Computed values

According to r2SCAN+rVV10, ThAg3Br2Cl6 in C2/m has an unsigned quadrupole coupling constant (QCC) of Br of 234 MHz and a highest-frequency Br NQR line of 130 MHz.

According to DFT (r2SCAN), CuFeY2C in P4/mmm has an unsigned quadrupole coupling constant (QCC) of Cu of 0.847 MHz, a highest-frequency Cu NQR line of 0.424 MHz, a V_zz(C) of -2.19 ×10²¹ V/m² and a (V_xx − V_yy)/V_zz at the C site of 0.00.

According to DFT (r2SCAN), LaCo4Si4 in I4/m has an unsigned quadrupole coupling constant (QCC) of Co of 52.5 MHz, a highest-frequency Co NQR line of 10.6 MHz, a V_zz(Si) of 4.28 ×10²¹ V/m² and a (V_xx − V_yy)/V_zz at the Si site of 0.89.

According to DFT (r2SCAN), Co2ThGe2 in I4/mmm has an unsigned quadrupole coupling constant (QCC) of Co of 31.8 MHz, a highest-frequency Co NQR line of 6.82 MHz, a V_zz(Ge) of 8.70 ×10²¹ V/m², a (V_xx − V_yy)/V_zz at the Ge site of 0.00, an unsigned quadrupole coupling constant (QCC) of Ge of 41.2 MHz and a highest-frequency Ge NQR line of 6.87 MHz.